Computed values

Task: estimate the HSE06 on r2SCAN geometries result for an In atom (bonded to 6 O; 3.84 Å from the defect) at an O vacancy holding one H (charge -1; as H on metal; the missing O was bonded to 3 In and 1 Ga; nearest metals In at 1.9 Å, Ga at 2.1 Å, In at 2.1 Å, In at 2.6 Å and In at 3.3 Å) in amorphous In-Ga oxide (In:Ga = 2:1) (remark: such values missed their lab check, which had only other elements; a learned potential made the glass; the structure isn't a minimum in HSE06; it may ionize in a larger cell; metals trap two of the electrons, and in HSE06 such forms are almost never as stable as charge +1).
Answer: quadrupole coupling C_Q of ¹¹⁵In 257 MHz